Simulation summary

Within PBEsol on HSE06 geometries, a nickel atom occupying a tin lattice site (Ni_Sn) in rutile SnO2 (P42/mnm) (charge +1, spin 1/2, about C2v symmetry, nucleus: Ni with 6 O at 1.85 to 1.93 Å, part of the defect, 1.93 Å from the atom with the most spin) (remark: not checked against measurements) is found to have a quadrupole coupling eQVzz/h of ⁶¹Ni of -1.60 MHz.